Computed values

Compound & System & Method & Remark & Result \\
\hline
a-Si$_2$N$_2$O & reaction Si-N + H2S → Si-SH + H-N of one molecule with one Si-N bond, at one 1.87 Å bond picked for a low transition state and for a low product, with the attacked Si bonded to 1 O and 3 N, and the leaving N to 3 Si at angles of 89° and 153° to the bond & r2SCAN on r2SCAN+rVV10 geometries & barely checked against measurements; a learned potential made the glass; probably about 0.2 eV too low, to judge by coupled cluster on molecules; a higher saddle may lie on the way & transition state energy E$_{TS}$ (referenced to the free gas and pristine glass) 1.89 eV; activation barrier ΔE‡ referenced to the molecule's most stable precursor state at the bond 1.07 eV \\
a-CaMgSi$_2$O$_6$ & reaction Si-O + HF → Si-F + H-O of one molecule with one Si-O bond, at one 1.67 Å bond picked as typical, with the attacked Si bonded to 4 O, and the leaving O to 2 Si and 1 Ca at angles of 88° and 111° to the bond & PBE0-D3(BJ) on r2SCAN+rVV10 geometries & barely checked against measurements; a learned potential made the glass; other bonds change too; probably about 0.2 eV too low, to judge by coupled cluster on molecules; the search is unsure in glasses with a metal & transition state energy E$_{TS}$ (referenced to the free gas and pristine glass) 0.66 eV \\